With PBE0-D3(BJ)//ωB97X-D3(BJ), we obtain for the gas-phase ion-pair formation e⁻ + HNiPr2 → CH3CHNHCH(CH3)2⁺ + CH3⁻ + e⁻ (parent molecule: diisopropylamine) (remark: not checked against measurements) an Eth (thermochemical, 0 K) of 8.51 eV.
Calculations on the gas-phase ion-pair formation e⁻ + GeEt → Ge⁻ + C2H5⁺ + e⁻ with ωB97M-V//ωB97X-D3(BJ) (remark: not checked against measurements) yield an Eth (thermochemical, 0 K) of 9.26 eV.
Calculations on the gas-phase dissociative ionization e⁻ + CuF(vtms) → Cu(vtms)⁺ (rearranged) + F + 2 e⁻ (vtms: vinyltrimethylsilane) with ωB97M-V//ωB97X-D3(BJ) (remark: not checked against measurements) yield an Eth (thermochemical, 0 K) of 11.06 eV.
With r2SCAN-D4//ωB97X-D3(BJ), we obtain for the CCl₂ + O⁻ channel of DEA to gaseous COCl₂ (remark: not checked against measurements) an Eth (thermochemical, 0 K) of 5.83 eV.
With CCSD(T)//ωB97X-D3(BJ), we obtain for OH⁻ formation from gaseous IrCl₂(OH) by electron-induced ion-pair dissociation, leaving IrCl₂⁺ (remark: not checked against measurements; a ground state's spin is unsure) an Eth (thermochemical, 0 K) of 10.80 eV.
Calculations on the SnS + S⁻ channel of DEA to gaseous SnS₂ with ωB97M-V//ωB97X-D3(BJ) (remark: not checked against measurements) yield an Eth (thermochemical, 0 K) of 0.22 eV.
With B2GP-PLYP-D3(BJ)//ωB97X-D3(BJ), we obtain for the gas-phase dissociative electron attachment e⁻ + NH2I → NH2 + I⁻ (remark: not checked against measurements) an Eth (thermochemical, 0 K) of -1.18 eV.
With r2SCAN-D4//ωB97X-D3(BJ), we obtain for the gas-phase ion-pair formation e⁻ + EtCOMe → CH3CO⁺ + C2H5⁻ + e⁻ (parent molecule: 2-butanone) (remark: not checked against measurements) an Eth (thermochemical, 0 K) of 10.73 eV.
With r2SCAN-D4//ωB97X-D3(BJ), we obtain for the gas-phase dissociative ionization e⁻ + NiCl2(py) → NiCl2 + pyridine⁺ + 2 e⁻ (py: pyridine) (remark: not checked against measurements) an Eth (thermochemical, 0 K) of 10.19 eV.
Calculations on the gas-phase dissociative ionization e⁻ + GaH2(NMe2) → GaH2⁺ + NMe2 + 2 e⁻ with CCSD(T)//ωB97X-D3(BJ) (remark: not checked against measurements) yield an Eth (thermochemical, 0 K) of 10.57 eV.
Calculations on the NbOF + O⁻ channel of DEA to gaseous NbO₂F with PBE0-D3(BJ)//ωB97X-D3(BJ) (remark: not checked against measurements) yield an Eth (thermochemical, 0 K) of 5.22 eV.
Calculations on the gas-phase dissociative electron attachment e⁻ + ZnEt(OMe) → Zn(OMe)⁻ + C2H5 with ωB97M-V//ωB97X-D3(BJ) (remark: not checked against measurements) yield an Eth (thermochemical, 0 K) of 1.27 eV.
With ωB97M-V//ωB97X-D3(BJ), we obtain for the gas-phase dissociative ionization e⁻ + Mg(NEt2)(OH) → Mg(NEt2)⁺ (rearranged) + OH + 2 e⁻ (remark: not checked against measurements) an Eth (thermochemical, 0 K) of 11.24 eV.
Calculations on the SeO(OH)₂ + O⁻ channel of DEA to gaseous SeO₂(OH)₂ with r2SCAN-D4//ωB97X-D3(BJ) (remark: not checked against measurements) yield an Eth (thermochemical, 0 K) of 1.11 eV.
With CCSD(T)//ωB97X-D3(BJ), we obtain for the gas-phase dissociative ionization e⁻ + Et2S2 → CH3CH2SSCH2CH2⁺ (rearranged) + H + 2 e⁻ (parent molecule: diethyl disulfide) (remark: not checked against measurements) an Eth (thermochemical, 0 K) of 10.50 eV.
Calculations on the gas-phase dissociative electron attachment e⁻ + HfCp2Cl → HfCp2 + Cl⁻ with PBE0-D3(BJ)//ωB97X-D3(BJ) (remark: not checked against measurements; a ground state's spin is unsure) yield an Eth (thermochemical, 0 K) of 1.85 eV.
Calculations on the gas-phase dissociative ionization e⁻ + TiCp2Cl2 → TiCpCl2⁺ + Cp + 2 e⁻ with PBE0-D3(BJ)//ωB97X-D3(BJ) (remark: not checked against measurements) yield an Eth (thermochemical, 0 K) of 9.97 eV.
Calculations on the dissociative attachment of a free electron to SnCl₃ (gas phase, products SnCl₂⁻ and Cl) with PBE0-D3(BJ)//ωB97X-D3(BJ) (remark: not checked against measurements) yield an Eth (thermochemical, 0 K) of 0.30 eV.
Calculations on the dissociative attachment of a free electron to S(O)H (gas phase, products SO⁻ and H) with B2GP-PLYP-D3(BJ)//ωB97X-D3(BJ) (remark: not checked against measurements) yield an Eth (thermochemical, 0 K) of 1.32 eV.
Calculations on the gas-phase dissociative electron attachment e⁻ + GaHBr → GaH⁻ + Br with PBE0-D3(BJ)//ωB97X-D3(BJ) (remark: not checked against measurements) yield an Eth (thermochemical, 0 K) of 2.28 eV.
Calculations on the gas-phase dissociative electron attachment e⁻ + V(O)Me → VMe + O⁻ with CCSD(T)//ωB97X-D3(BJ) (remark: not checked against measurements; some of this molecule's thresholds have a large triples correction) yield an Eth (thermochemical, 0 K) of 5.34 eV.
Calculations on the gas-phase dissociative electron attachment e⁻ + WMe → W⁻ + CH3 with PBE0-D3(BJ)//ωB97X-D3(BJ) (remark: not checked against measurements) yield an Eth (thermochemical, 0 K) of 1.89 eV.
Calculations on the gas-phase dissociative electron attachment e⁻ + GaMe2(OPh) → GaMe2⁻ + OPh with PBE0-D3(BJ)//ωB97X-D3(BJ) (remark: not checked against measurements) yield an Eth (thermochemical, 0 K) of 2.45 eV.
With CCSD(T)//ωB97X-D3(BJ), we obtain for the gas-phase dissociative electron attachment e⁻ + BH3(py) → BH2(py)⁻ + H (py: pyridine) (remark: not checked against measurements) an Eth (thermochemical, 0 K) of 2.49 eV.